compound	symmetry	case	method	remark	result	observed
BaNiSi	-	(001)-oriented film, thickness t ≈ 8 Å (ordered-cell indices), Ge substitution at the outermost Si sites	DFT-PBEsol	-	work function 4.05 eV	-
NaBiZr2O6	R3	S substituting for O (4-fold site), 1 in 18	N12	-	substitution energy 2.97 eV	-
BeTlSbCl6	P3	-	r²SCAN+rVV10	-	volume 27.2 Å³ per atom	-
Sc$_{8}$Ta	I4/mmm, no. 139	-	SOGGA	doubtful: it includes the strain energy of another functional's geometry	formation energy 0.11 eV per atom	-
(100)-oriented USbS surface	P4/nmm, no. 129	4.0-Å-thick slab	DFT-PBEsol	-	mean distance to the nearest neighbour 2.733 Å; distance between the film's outermost nuclei 3.136 Å; shortest distance between two atoms 2.632 Å	-
La2AuZn4Al3	P-4m2	neutral Al vacancy (5-fold site), 30-atom cell, from the pure elements	DFT (r2SCAN)	-	formation energy 1.57 eV	-
(010)-oriented Au$_{5}$Cu surface	Amm2, no. 38	5.7-Å-thick slab	DFT (r2SCAN)	-	density of states within about 0.2 eV of the Fermi level 0.237 states/eV per atom	-
Ag3Sb	P63/mmc	-	r²SCAN+rVV10	-	theoretical band gap 0.00 eV	Ag3Sb (phase not stated): band gap = 0 eV (metallic, no gap)
Cu2HgSiTe3S	Cm	-	vdW-DF2	-	energy of mixing from Cu2HgSiTe4 and Cu2HgSiS4 in the I-42m structure 16.65 meV/atom	-
YRuAl$_{11}$	C2/m, no. 12	point defect $\mathrm{Sr_{Y}}$, substitution level 1/4	DFT (r2SCAN)	-	lattice constant a 5.210 Å; lattice constant b 12.65 Å; lattice constant c 7.064 Å; mean distance from the doped site to its 20 nearest neighbours 3.388 Å; change in volume per atom 0.962 %	-
ZrS2	R-3m	sheet, 1 layer	vdW-DF3-opt1	-	cleavage energy 0.28 J/m²	-
NaCl-type gallium telluride	-	point defect $\mathrm{Pb_{Ga}}$, substitution level 1/27	DFT-PBEsol	doubtful	density of states within about 0.4 eV of the Fermi level 0.464 states/eV per atom	-